Simulation summary

HfLi2Rb2Te4 (021) surface in C222 / r²SCAN+rVV10 / E_surf 0.32 J m⁻²